DFT results

TaWTe₈ (No. 89)
functional: LDA
heat of formation: -0.11 eV/atom

Mg₂Mn₃AlTe₈ (No. 166)
functional: r²SCAN
remark: doubtful: it includes the strain energy of another functional's geometry
heat of formation: -0.57 eV/atom

NiTi₂ (No. 225)
functional: AM05
heat of formation: 0.14 eV/atom
lab value: NiTi2 (Fd-3m): formation enthalpy -20 kcal/mol (298 K)

ordered PbGe₀.₅Sn₀.₅ (No. 160)
functional: GGA-PBE
heat of formation: 0.21 eV/atom

Cu₂AgSn₂ (No. 156)
functional: SevenNet-l3i5 (machine-learned potential)
heat of formation: 0.04 eV/atom

ordered K₁.₅Li₀.₅O (No. 224)
functional: r²SCAN+rVV10
remark: doubtful: it includes the strain energy of another functional's geometry
heat of formation: -1.18 eV/atom

PdTi₃Ge₂Si₂ (No. 6)
functional: rev-vdW-DF2
remark: doubtful: it includes the strain energy of another functional's geometry
heat of formation: -0.39 eV/atom

InAu₇O₄ (No. 12)
functional: GGA-PBE
heat of formation: -0.05 eV/atom

In₂GaP₂Sb (No. 156)
functional: LAK
remark: doubtful: it includes the strain energy of another functional's geometry
heat of formation: -0.30 eV/atom

GeTa₂C₂Sn (No. 156)
functional: MACE-MPA-0 (machine-learned potential)
heat of formation: 0.27 eV/atom

ordered CdS₀.₅Se₀.₅ (No. 8), Cm atomic arrangement with 56% mixed pairs
functional: LDA
heat of formation: -0.61 eV/atom

Hf₃Si₃N₈ (No. 174)
functional: r²SCAN
remark: doubtful: it includes the strain energy of another functional's geometry
heat of formation: -1.39 eV/atom

Hg2GeSe4 (Ama2)
functional: GGA-PBE
remark: doubtful: it includes the strain energy of another functional's geometry
heat of formation: -0.11 eV/atom

ordered AlSe₀.₅S₀.₅ (No. 160)
functional: PBE+D3
heat of formation: -0.82 eV/atom

Pb2TiCrO6 (P4/mmm)
functional: LDA
heat of formation: -2.20 eV/atom

beta-quartz SiO₂
functional: GGA-PBEsol
heat of formation: -2.84 eV/atom
lab value: SiO2 (cristobalite): formation enthalpy -909.5 kJ/mol (298 K, marked uncertain)

NbVC2 (R-3m)
functional: GGA-PBE
heat of formation: -0.52 eV/atom

Na₂TaNbO₆ (No. 123)
functional: GGA-PBEsol
heat of formation: -2.63 eV/atom

Pb₂InVO₆ (No. 25)
functional: GGA-PBE
remark: doubtful: it includes the strain energy of another functional's geometry
heat of formation: -1.64 eV/atom

2H-CuInO₂ (No. 194)
functional: LDA
remark: doubtful: it includes the strain energy of another functional's geometry
heat of formation: -1.37 eV/atom

CsFeTiO₄ (No. 44)
functional: PBE+U
heat of formation: -2.59 eV/atom

ordered Ga₀.₅Al₁.₅O₃ (No. 8)
functional: GGA-PBEsol
remark: doubtful: it includes the strain energy of another functional's geometry
heat of formation: -2.73 eV/atom

HfO₂ (No. 29)
functional: r²SCAN
remark: doubtful: it includes the strain energy of another functional's geometry
heat of formation: -3.78 eV/atom
lab value: HfO2 (phase not stated): formation enthalpy -271 kcal/mol (298 K)

Sb₄PI (No. 99)
functional: MACE-MPA-0 (machine-learned potential)
remark: doubtful: it includes the strain energy of another functional's geometry
heat of formation: 0.14 eV/atom

NiAgCu₂ (No. 99)
functional: r²SCAN
heat of formation: 0.14 eV/atom

GeSe (Ibam)
functional: PET-OMAD-S (machine-learned potential)
remark: doubtful: it includes the strain energy of another functional's geometry
heat of formation: -0.14 eV/atom
lab value: GeSe (Pnma): formation enthalpy -50.3 kJ/mol (298.15 K, fluorine combustion calorimetry)

PbTiO₃ (No. 38)
functional: r²SCAN
remark: doubtful: it includes the strain energy of another functional's geometry
heat of formation: -2.59 eV/atom
lab value: PbTiO3 (macedonite, P4mm): formation enthalpy -1198.7 kJ/mol (298.15 K)

ordered Sn₀.₁Ge₀.₇Si₀.₂ (No. 160)
functional: GGA-PBE
heat of formation: 0.05 eV/atom

Sn₂S₂SeTe, nanosheet
functional: GGA-PBE
remark: doubtful: the cells may differ in a second way, such as a distortion that only some of them made, so their differences needn't come from the stated change
heat of formation: -0.24 eV/atom

TaNiSi4 (R-3m)
functional: WC
remark: doubtful: it includes the strain energy of another functional's geometry
heat of formation: -0.25 eV/atom

Pt4Ge3Si3 (P-6m2)
functional: rSCAN
remark: doubtful: it includes the strain energy of another functional's geometry
heat of formation: -0.37 eV/atom

IrNi3Si4 (Pm)
functional: MACE-MPA-0 (machine-learned potential)
heat of formation: -0.55 eV/atom